## cubic Mg<sub>2</sub>NiAg (space group Fm-3m), silver-site copper (Cu<sub>Ag</sub>), 1 in 8
mBEEF results
DOS within ~0.4 eV of E<sub>F</sub>: 0.409 states/eV per atom

## monoclinic Hf<sub>4</sub>Se<sub>5</sub>Te<sub>3</sub> (space group Pm), freestanding sheet, 2 layers
r2SCAN+D3(BJ) results
cleavage energy: 0.3 J m⁻²

## FePd2Cu (space group P4/mmm)
PBEsol results
c<sub>12</sub>: 107.5 GPa
c<sub>13</sub>: 168.2 GPa
c<sub>33</sub>: 231.4 GPa
c<sub>44</sub>: 107.8 GPa
largest on-site spin moment: 2.996 Bohr magnetons
VRH Poisson's ratio: 0.336

## La3Ir3Ga2 (space group Cmcm), (110) surface, 7.8 Å film
PET-OMat-S (machine-learned potential) results
surface energy per unit area: 1.0 J m⁻²

## cubic RuCoGaSi (space group F-43m), neutral gallium antisite on the silicon site (Ga<sub>Si</sub>), 32-atom cell
mBEEF results
DOS within ~0.4 eV of E<sub>F</sub>: 0.373 states/eV per atom

## Sc<sub>2</sub>HfCu, (110)-oriented film, about 9 Å thick (on the ordered crystal's own axes), with Au for the outermost Cu
HISS results
work function φ: 3.4 eV

## tetragonal Ag<sub>2</sub>Cu (space group P4/nmm), (100) surface plane, 9.9 Å film
r2SCAN results
surface energy per unit area: 1.2 J m⁻²

## Co3CuAl2 (space group P4mm), neutral Al vacancy (next to 4 Al, 9 Co and 1 Cu), 24-atom cell, from the pure elements
AM05 results
remark: doubtful: it includes the strain energy of another functional's geometry
formation energy: 3.4 eV

## monoclinic WPt<sub>2</sub>Ni<sub>2</sub> (space group C2/m), neutral hydrogen interstitial (H<sub>i</sub>), 30-atom cell
BEEF-vdW results
DOS within ~0.4 eV of E<sub>F</sub>: 0.789 states/eV per atom

## tetragonal Hf<sub>5</sub>CuZn<sub>4</sub> (space group P4/mmm), (110) surface plane, 9.2 Å film
HSE06 results
DOS within ~0.2 eV of E<sub>F</sub>: 0.667 states/eV per atom

## orthorhombic Nb<sub>6</sub>Zr<sub>2</sub>VCr<sub>3</sub> (space group Cmmm)
r2SCAN results
cell volume per atom: 17 Å^3/atom

## hexagonal NaSrBi (space group P-62m), (10-10) surface plane, 14.4 Å film
r2SCAN results
IP: 3.0 eV

## trigonal Ta<sub>3</sub>Nb<sub>4</sub>CN<sub>6</sub> (space group P3m1)
PET-OMat-S (machine-learned potential) results
Voigt–Reuss–Hill shear modulus: 204.8 GPa
VRH Young's modulus: 506.4 GPa
c<sub>11</sub>: 583.1 GPa
c<sub>12</sub>: 181.7 GPa
c<sub>13</sub>: 154.2 GPa
c<sub>33</sub>: 747.3 GPa

## monoclinic Pb<sub>2</sub>CoTeO<sub>6</sub> (space group C2/m), neutral oxygen vacancy (V<sub>O</sub>) (site 2 of 2), 30-atom cell, from the pure elements
r2SCAN+rVV10 results
formation energy: 2.6 eV

## orthorhombic Ga<sub>2</sub>AsSb (space group Pmn2<sub>1</sub>)
r2SCAN results
cell volume per atom: 26 Å^3/atom

## orthorhombic Au<sub>2</sub>Cu<sub>3</sub>Zn<sub>3</sub> (space group Pmmm), neutral carbon interstitial (C<sub>i</sub>), 32-atom cell, from the pure elements
r2SCAN+SOC results
remark: doubtful: it includes the strain energy of another functional's geometry
formation energy: 2.7 eV

## HfPd2Au (space group P4/mmm), (110) surface, 4.8 Å film
r2SCAN results
surface energy per unit area: 1.3 J m⁻²

## MgMnP (space group P4/nmm), Ag substituting for Mg, 1 in 8
HSE06 results
DOS within ~0.4 eV of E<sub>F</sub>: 0.167 states/eV per atom
spin polarization near the Fermi level: -86.73 %
total magnetization of the cell: 33 Bohr magnetons
largest on-site spin moment: 4.129 Bohr magnetons

## trigonal LiRhS<sub>2</sub> (space group P-3m1)
HSE06 results
compression modulus: 78 GPa

## monoclinic Te2SeSO8 (space group Cm)
PBEsol results
alloy formation enthalpy from the Ima2 parent compounds TeSeO<sub>4</sub> and TeSO<sub>4</sub>: -0.711 meV per atom

## trigonal Cs<sub>2</sub>SrMnBr<sub>6</sub> (space group P-3m1)
PET-OMat-S (machine-learned potential) results
cell volume per atom: 41 Å^3/atom

## monoclinic PdSnS<sub>4</sub> (space group P2/m), freestanding sheet, 1 layer
rVV10 results
CBM depth below vacuum: 5.6 eV

## tetragonal Co<sub>2</sub>Ni<sub>3</sub>Si<sub>10</sub> (space group I4/mmm), silicon-site aluminum (Al<sub>Si</sub>) (site 3 of 3), 10% Al
r2SCAN results
lattice constant a: 3.785 angstrom
unit cell dimension c: 26.91 angstrom
average bond length at the dopant site (4 nearest neighbors): 2.368 angstrom
relative change in mean atomic volume: 1.322 %

## layered lithium niobite, niobium-site copper (Cu<sub>Nb</sub>), 1 in 8
PET-OMat-S (machine-learned potential) results
ΔE<sub>sub</sub>: 4.1 eV

## rhombohedral Ru<sub>2</sub>CoNi (space group R-3m), (11-20) surface plane, 5.2 Å film
HSE06 results
remark: doubtful
work function φ: 4.3 eV

## hexagonal Ti<sub>2</sub>PtAl<sub>3</sub> (space group P6<sub>3</sub>/mmc), (10-10) surface plane, 4.5 Å film
PBEsol results
magnetic moment per atom: 0.3 Bohr magnetons per atom

## monoclinic LaHS<sub>2</sub> (space group P2<sub>1</sub>/m), (010) surface plane, 13.2 Å film
BLYP results
remark: doubtful: it includes the strain energy of another functional's geometry
surface energy per unit area: 0.3 J m⁻²

## orthorhombic LaCoNiAs<sub>2</sub> (space group Cmme), arsenic-site phosphorus (P<sub>As</sub>) (4-fold site), 1 in 12
PBEsol results
DOS within ~0.4 eV of E<sub>F</sub>: 0.605 states/eV per atom

## monoclinic SrAu<sub>6</sub>Ga<sub>2</sub> (space group C2/m), neutral gold antisite on the strontium site (Au<sub>Sr</sub>), 36-atom cell
HSE06 results
DOS within ~0.4 eV of E<sub>F</sub>: 0.292 states/eV per atom

## orthorhombic V<sub>12</sub>Pt<sub>3</sub>As (space group Pmmm), neutral platinum antisite on the vanadium site (Pt<sub>V</sub>) (site 2 of 5), 32-atom cell
PBEsol results
DOS within ~0.4 eV of E<sub>F</sub>: 1.051 states/eV per atom

## Cu2HgSnSeTe3 (space group Cm), S substituting for Se, 1 in 4
r2SCAN results
DOS within ~0.4 eV of E<sub>F</sub>: 0.127 states/eV per atom

## Nb4Mo, (110) film, about 10 Å thick ({310} on the underlying cubic axes)
PBEsol results
lattice constant a: 3.219 angstrom
cell parameter along the b axis: 10.28 angstrom
mean distance to the closest neighbouring atom: 2.696 angstrom
z<sub>max</sub> − z<sub>min</sub> of the atomic positions: 8.784 angstrom